Calculated properties

[collision-limit rate theory on r2SCAN-D4//ωB97X-D3(BJ)] the gas-phase protolysis ScH2Cl + H2 → ScH3 + HCl (remark: the same calculation in ωB97M-V missed its lab check on rates; no saddle was found, and the real rate may be far lower): decadic logarithm of an upper limit on the reaction rate constant in cm³ per molecule per second at 100 °C in the high-pressure limit = -41.1, decadic logarithm of an upper limit on the reaction rate constant in cm³ per molecule per second at 200 °C in the high-pressure limit = -34.2, decadic logarithm of an upper limit on the reaction rate constant in cm³ per molecule per second at 300 °C in the high-pressure limit = -29.8, decadic logarithm of an upper limit on the reaction rate constant in cm³ per molecule per second at 400 °C in the high-pressure limit = -26.7
[r2SCAN] amorphous Ga-Zn oxide (Ga:Zn = 1:5), O atom (bonded to 1 Ga and 2 Zn; 3.53 Å from the defect) at an O vacancy holding one H (charge +1; as H on metal; the missing O was bonded to 2 Ga and 1 Zn; nearest metals Ga at 1.9 Å, Ga at 2.0 Å, Zn at 2.6 Å, Zn at 3.0 Å and Zn at 3.4 Å) (remark: such values missed their lab check; a learned potential made the glass): ¹⁷O QCC (C_Q) = 5.61 MHz, quadrupolar asymmetry parameter η_Q = 0.32
[HSE06 on r2SCAN geometries] a-In–Ga–Zn–O with cation ratio In:Ga:Zn = 1:3:2, O atom (bonded to 1 In and 2 Zn at 1.88 to 2.07 Å), pristine, quenched model 8 (remark: such values missed their lab check; a learned potential made the glass): ¹⁷O QCC (C_Q) = 5.62 MHz
[DD-r2SCAN] HZO [Pc, #7], S at the O position, O site, CN = 2 Hf + 2 Zr, ⟨d⟩ = 2.19 Å, M = 1 μB (q = +5) and 0 μB (q = +4), metastable geometry for q = +5 (remark: it has rearranged away from the named sites; one charge is never the lowest (negative U); an unsure charge correction; a lower structure may be missing; such values missed their lab check): Franck–Condon energy E_FC in final charge state +5, from the ground-state geometry of initial charge state +4 = 0.93 eV, S (q = +5, from the q = +4 geometry) = 26, effective phonon energy ħΩ in charge state +5, along the +5/+4 configuration coordinate = 29 meV, Franck–Condon energy E_FC in final charge state +4, from the ground-state geometry of initial charge state +5 = 1.17 eV, S (q = +4, from the q = +5 geometry) = 32, effective phonon energy ħΩ in charge state +4, along the +5/+4 configuration coordinate = 31 meV
[r2SCAN] V_N near the interfaces of Si₃N₄ on polar-terminated GaN, 3.7 Å inside the a-Si₃N₄ layer, measured from interface 2 with the N-face (0001̄) of GaN, site bonded to 3 Si atoms (remark: one site in one model; the glass itself may hold the carrier; includes a wider rearrangement of the stack; not converged with the cell's size; the same calculation in HSE06 missed its lab check): ε(+2/+1) − E_VBM, GaN = 0.49 eV
[PBEsol on HSE06 geometries] aluminum nitride, Zn at the Al position next to O at the N position, charge +1, spin 1/2, about Cs symmetry, nucleus: Al with 4 N at 1.87 to 1.91 Å, 1.91 Å from the atom with the most spin, mean of 2 alike: aluminum-27 nuclear quadrupole coupling eQV_zz/h = 3.73 MHz, N↑ − N↓ in the atom's Voronoi cell = 0.000 electrons
[r2SCAN ΔSCF on r2SCAN+rVV10 geometries] hydroxyl-covered (0001) face of alpha-Al₂O₃ bearing 15.3 bridged OH groups per square nanometre, surface Al atom (bonded to 5 O; 1.4 Å below the adsorbate-free surface's top heavy atom) beside intact adsorbed WOCl4, adsorption density 0.73 nm⁻² (remark: its lab check passed, but had no case like this; its calibration, in a metal, may not carry over; a bond of the surface opens): Al 2p3/2 core ionization energy (relative to the vacuum level of the surface with no adsorbate, calibrated using one experimental peak) = 77.98 eV
[PBEsol] sinoite (disilicon dinitride oxide), Alᵢ migration, path: the lowest for long-range travel along one line, charge +3 (remark: not checked against measurements): migration energy barrier = 0.79 eV, migration volume (positive if pressure raises the barrier) = 17.6 Å³, strain derivative of the migration barrier for biaxial strain in the (001) plane (tensile positive) = -193 meV/%, dE_m/dε (uniaxial stress ∥ [100], tensile ε > 0) = 61 meV/%
[HSE06 on r2SCAN geometries] a-In–Ga–Zn–O with cation ratio In:Ga:Zn = 3:2:1, O atom (bonded to 2 In, 1 Ga and 1 Zn at 1.86 to 2.27 Å), pristine, quenched model 8 (remark: such values missed their lab check; a learned potential made the glass; the sign means little, as η is near 1): ¹⁷O QCC (C_Q) = 2.29 MHz
[r2SCAN] low-density amorphous InGaZnO₄ (4.75 g/cm³), O atom (bonded to 1 In, 1 Ga and 1 Zn; to 2 In, 1 Ga and 1 Zn without the defect; 3.94 Å from the defect) at an O vacancy (charge +2; the missing O was bonded to 3 In and 1 Ga; nearest metals In at 2.0 Å, In at 2.2 Å, Ga at 2.4 Å, In at 2.8 Å and Zn at 3.6 Å) (remark: such values missed their lab check; a learned potential made the glass; includes a lasting rearrangement of the glass): ¹⁷O QCC (C_Q) = 4.37 MHz, quadrupolar asymmetry parameter η_Q = 0.34
[RPBE] Ir segregated at the Σ9 (114)[11̄0] symmetric tilt grain boundary in bcc Mo, 0.84 nm² per solute atom (remark: the same calculation in r2SCAN missed its lab check): E_seg,min (from a bulk Mo substitutional site, negative if bound) = -1.36 eV
[HSE06 ΔSCF on r2SCAN+rVV10 geometries] α-quartz SiO₂(101̄0) with 7.6 vicinal ≡Si-OH per nm², C atom (in C2H6Al; bonded to 3 H and Al; one of 2 alike) of the adsorbed product of the step O-H* + AlMe3 → O-AlMe2* + CH4, adsorption density 0.76 nm⁻² (remark: its lab check passed, but had no case like this; the product may have lower forms): C 1s core ionization energy (relative to the vacuum level of the surface with no adsorbate, calibrated using one experimental peak) = 288.61 eV